r2SCAN run on cubic PbSe2 (Pa-3, no. 205), +2.4% (111) biaxial strain (remark: without LO-TO splitting) finished: top zone-centre optical mode = 269 cm^-1